Calculations on Cd8S3O2SeTe2 [#25] with SevenNet-0 (machine-learned potential) yield a volume of 26.3 Å³ per atom.

With HSE, we obtain for AgCu5 [#65] a density of states within about 0.2 eV of the Fermi energy of 0.241 states/eV per atom.

With r²SCAN+SOC, we obtain for Ti2TaSi6 [#21] a formation enthalpy of -0.51 eV atom⁻¹.

Calculations on a Ni_Au center in BaMg2Au2 [#139] (1 in 10) with PET-OMat-S (machine-learned potential) yield a substitutional energy of 1.60 eV.

Calculations on VCo6Ge6 [#191] with LDA yield a density of states within about 0.4 eV of the Fermi energy of 0.860 states/eV per atom, a spin polarization near the Fermi level of 1.83 % and a maximum local spin moment of 0.373 Bohr magnetons.

Calculations on the (100) surface of Sn3Ge2Si [I-4m2] (6.5 Å film, hydrogen-capped) with LDA yield an IP of 4.59 eV.

With HSE, we obtain for Ga4AlN3P2 [#5] a calculated lowest direct bandgap of 2.412 eV and a hole eff. mass (directional harmonic avg.) of 0.435 m_0.

With HSE, we obtain for B substituting for C (next to 4 Sn) in GeSiCSn [Pmm2] (1 in 8) a density of states within about 0.4 eV of the Fermi energy of 0.082 states/eV per atom.

Calculations on a neutral v_K center in K2HfTaO6 [#225] (40-atom cell) with rev-vdW-DF2 yield a density of states within about 0.4 eV of the Fermi energy of 0.524 states/eV per atom.

With HSE, we obtain for the (010) surface of Ti3Se4 [C2/m] (8.7 Å film) an electron work function of 4.47 eV.

With r²SCAN, we obtain for the Ti2Cr(101) surface [#139] (11.6 Å film) a calculated band gap of 0.00 eV.

Calculations on MgLa2HfO6 [R-3] with GGA-PBEsol yield an average electron effective mass of 2.40 m_0.

Calculations on a (010) film of IrTe5 (about 8 Å thick, with S for the outermost Te) with r²SCAN yield a calculated band gap of 0.00 eV.

With PBEsol+SOC, we obtain for a neutral v_O center (site 4 of 5) in KNdW2O8 [#12] (24-atom cell) (remark: doubtful) a cell spin magnetic moment of 7.427 Bohr magnetons, a maximum local spin moment of 2.994 Bohr magnetons and a max. abs. orbital moment on a single atom of 2.046 Bohr magnetons.

With revM06, we obtain for Sr substituting for Rb in Rb2K2CdP2 [R-3m] (1 in 8) a maximum local spin moment of 0.020 Bohr magnetons.

With HSE, we obtain for a Mo_V center in TaVPd6 [#123] (1 in 4) (remark: doubtful: the average over energy may be far from the value at the Fermi level itself, and can even change the other way) a spin polarization near the Fermi level of 67.65 %.